Calculated properties

## Ta4N4SeS3 [I4mm]
PET-OMat-S (machine-learned potential) results
modulus of rigidity (Hill average): 82.46 GPa
Young's modulus E in the Hill approximation: 216.6 GPa
frequency of the highest optical mode at Γ in the computed cell: 737.6 cm-1
mixing enthalpy with respect to P4/nmm TaNS and P4/nmm TaNSe: 8.369 meV/atom
Poisson's ratio νH in the Hill approximation: 0.313
longitudinal wave velocity of the polycrystalline aggregate: 5.512 km/s

## Al₂As₃Ga₂Sb(112̄0) surface [R3m], slab thickness = 8.3 Å
PBE results
mean nearest-neighbour (NN) spacing: 2.491 Å
film thickness (nucleus to nucleus): 7.325 Å
minimum atomic pair distance r_min: 2.446 Å

## S₂Sn [I4̄2d]
PBE0@PBE results
theoretical band gap Eg: 3.54 eV
observed: S2Sn (2H): band gap = 2.18 eV

## Pb₂Rh(101) surface [I4/mcm], slab thickness = 8.8 Å
optB88-vdW results
remark: doubtful: it includes the strain energy of another functional's geometry
surface energy γ: 0.56 J/m^2